Computed values

formula, symmetry, functional, result
CaMn2HfO6, "R3, #146", r2SCAN+U shifted to the HSE06 gap, n(0) 2.51; electronic dielectric constant 6.32; n at 589 nm 3.02; static electronic birefringence 0.063; double refraction for 589 nm light 0.340; direct absorption edge (α = 1 μm⁻¹) 1.89 eV
RbTlBeF4, P21/m, r2SCAN shifted to the HSE06 gap, n(0) 1.56; electronic dielectric constant 2.45; n at 589 nm 1.58; static electronic birefringence 0.009; double refraction for 589 nm light 0.011; Vd 41
scheelite-type calcium selenate, -, r2SCAN shifted to the HSE06 gap, n(0) 1.77; electronic dielectric constant 3.15; n at 589 nm 1.80; static electronic birefringence 0.036; double refraction for 589 nm light 0.038; Vd 56
RbNaFeBr4, "P2_1, #4", r2SCAN+U+rVV10 shifted to the HSE06 gap, n(0) 1.74; electronic dielectric constant 3.02; n at 589 nm 1.77; static electronic birefringence 0.013; double refraction for 589 nm light 0.015; Vd 29